| Compound | Space group | Case | Method | Remark | Result |
|---|---|---|---|---|---|
| Hf$_4$InSn | P4/mcc, #124 | Hf-site Zr, substitution level 1/16 | MACE-MPA-0 (machine-learned potential) | - | energy of substitution -0.22 eV |
| CuAgZnSiS$_2$Te$_2$ | C2, #5 | - | PBEsol | - | E$_{mix}$ (ref. Cu$_2$ZnSiS$_2$Te$_2$ and Ag$_2$ZnSiS$_2$Te$_2$, both Fmm2) 3.014 meV atom⁻¹ |
| SrCa$_5$Se$_6$ | C2/m, #12 | - | r2SCAN | - | hole effective mass m$_h$* harmonically averaged over directions 0.436 mₑ |
| Cr$_2$Se$_3$ | P-31c, #163 | Cr-site Co (site 2 of 3), substitution level 1/16 | PET-OMat-S (machine-learned potential) | - | energy of substitution 0.88 eV |
| CdHgSSe(100) surface | Pmn2$_1$, #31 | 10.6 Å slab | r2SCAN | - | E$_{vac}$ − E$_{VBM}$ 5.93 eV |
| LaZrNi$_4$Ga$_2$ | P-6m2, #187 | - | HSEsol | - | density of states within about 0.4 eV of the Fermi energy 0.513 states/eV per atom |
| K$_4$RuN$_6$O$_{12}$ | R-3, #148 | neutral N vacancy, 46 atoms per supercell | MVS | - | net spin magnetisation per cell 1.017 μ_B; highest spin moment of any atom 0.381 μ_B |
| PuRh3 | Pm-3m | (111) surface, 4.5 Å film | SCAN+rVV10 | doubtful: it includes the strain energy of another functional's geometry | γ$_{surf}$ 2.29 J/m2 |
| AcLaS$_4$ | - | (010) slab, roughly 8 angstroms thick, using the ordered phase's crystallographic axes, outermost actinium atoms replaced by yttrium | HISS | - | E$_{vac}$ − E$_{VBM}$ 5.51 eV |
| CoNi3Si4 | R3 | neutral Ni-on-Si antisite (next to 2 Co, 5 Ni and 6 Si), 32-atom cell, from the pure elements | r2SCAN | - | energy of formation -0.71 eV |
| TaTiWMo$_5$ | P4$_2$/mmc, #131 | - | MACE-MPA-0 (machine-learned potential) | - | Debye temperature from elastic constants 388.7 K |
| AsP3 | Pm | sheet, 1 layer | HSE06+D3(BJ) | doubtful | electron affinity 3.78 eV |
| MgHg6Te7 | Cm | As substituting for Te (site 7 of 7), 1 in 21 | r2SCAN | - | length of lattice vector a 8.002 Å; lattice parameter b 4.619 Å; c 26.50 Å; average distance from the dopant site to its 4 nearest neighbors 2.582 Å; ΔV/V (per-atom volumes) -1.310 % |
| Zr5Ni2Pt | P-4m2 | - | SevenNet-0 (machine-learned potential) | - | volume per atom 18.3 Å^3/atom |
| ZrNi$_2$Si$_2$ | I4/mmm, #139 | Ni-site Au, substitution level 1/10 | PBEsol | - | density of states within about 0.4 eV of the Fermi energy 0.569 states/eV per atom |
| MnRh$_3$Zn$_4$ | P4/mmm, #123 | neutral Mn vacancy, 32 atoms per supercell | r2SCAN | - | density of states within about 0.4 eV of the Fermi energy 0.474 states/eV per atom; near-E$_F$ spin polarization -4.37 %; net spin magnetisation per cell 11.32 μ_B; highest spin moment of any atom 3.928 μ_B |